DFT results

1. YBiO₂I₂, point defect Se_I (next to 1 Bi, 4 I, 4 O and 4 Y) in a sheet, substitution level 1/8: r2SCAN (remark: doubtful) EA 6.3 eV
2. Hg₂Zn₃S₄Se in Cm, (010) slab, 5.9 Å thin film: r2SCAN+D4 EA 4.1 eV
3. HfPt₂S₃Se₃ in Cm, sheet, 1-layer: HSE03 (remark: doubtful) EA 4.7 eV
4. Cs₂AgAuCl₂Br₄ in I4/mmm, (100) slab, 3.8 Å thin film: HSEsol EA 4.8 eV
5. Ga₃N₂P in Imm2, (100) slab, 10.2 Å thin film: HSE06 EA 3.5 eV
6. Ag₂CdGeSe₂Te₂ in Fmm2, (110) slab, 9.2 Å thin film: HISS+SOC EA 4.2 eV
7. HfZr2TiS8 in P2, sheet, 2 layers: HSE06+D3 EA 5.3 eV
8. BaZn2Sb2 in P-3m1, (11-20) surface, 6.8 Å film: HSE06 EA 2.7 eV
9. Cd₂HgO₃ in Imm2, (010) slab, 10.8 Å thin film: HISS+SOC EA 5.3 eV
10. Cd2ZnS2Te in Imm2, (100) surface, 8.3 Å film: sX-LDA EA 4.1 eV
11. NaTaOCl₄ in C2/m, sheet, 1-layer: LDA EA 5.2 eV
12. CsCNSe in Pnma, (100) slab, 4.0 Å thin film: PBEsol EA 1.7 eV
13. PbSnO₃ in R3̄, (112̄0) slab, 10.9 Å thin film: PBEsol EA 3.6 eV
14. CuBSSe in Cc, (010) slab, 3.6 Å thin film: HISS EA 3.4 eV
15. CaZrO₃ in R3̄, (0001) slab, 10.1 Å thin film: HSE06 EA 0.6 eV
16. In₂Te in P3̄m1, (0001) slab, 5.5 Å thin film: PBEsol EA 3.7 eV
17. SnSe₃ in P2₁/m, (100) slab, 11.1 Å thin film: HSE06 EA 4.4 eV
18. SrH₄N₂ in I4₁/amd, (001) slab, 8.2 Å thin film: HSE06 EA 1.3 eV
19. Ag₂CdSiS₃Te in Cm, (010) slab, 15.7 Å thin film: rev-vdW-DF2 EA 4.7 eV
20. MgPb2Se3 in P-3m1, (10-10) surface, 10.8 Å film: PBEsol EA 3.9 eV
21. GaAlNP in P3m1, (112̄0) slab, 3.5 Å thin film: WC EA 3.1 eV
22. NiO₂, point defect S_O in a sheet, substitution level 1/24: HSE06 (remark: doubtful) EA 6.2 eV
23. HfSeTe, point defect Vac_Hf⁰ (next to 4 Se and 2 Te) in a sheet, 27-atom simulation cell: HSE12s (remark: doubtful) EA 4.6 eV
24. BaO₄ in C2/c, (100) slab, 4.9 Å thin film: mBEEF EA 4.6 eV